Au4Zn2AlSn (R-3m)
functional: r2SCAN meta-GGA
imaginary part of the interband dielectric function at 3 eV: 6.2
imaginary part of the interband dielectric function at 5 eV: 3.8

CaLa₂Co (R-3m)
functional: r2SCAN meta-GGA
calculated energy band gap: 0.0 eV

Rb4Ce3BiS8 (R-3m)
functional: r2SCAN+rVV10
ΔHf: -1.8 eV/atom

Ba3Fe2O5Br2 (I213)
functional: HSE06 hybrid DFT
calculated energy band gap: 4.5 eV

Mn₆Fe₇ (R-3m)
functional: r2SCAN meta-GGA
average Bader charge of Mn: 0.34 e
average Bader charge of Fe: -0.29 e

TlAgHgS₂ (C2/m)
functional: HSE06 hybrid DFT
calculated direct band gap: 1.32 eV
calculated fundamental gap including spin–orbit effects: 1.00 eV
calculated SOC-corrected minimum direct gap: 1.28 eV

Y₆AlTe₃Se₂ (C2/m)
functional: r2SCAN+rVV10
CIE 1976 lightness: 64
colour parameter a*: 2
colour coordinate b*: 8
chroma C*: 8

RbYbHfF₇ (Cmcm)
functional: r2SCAN meta-GGA
average Bader charge of Rb: 0.93 e
average Bader charge of Yb: 1.77 e
average Bader charge of Hf: 2.88 e
average Bader charge of F: -0.80 e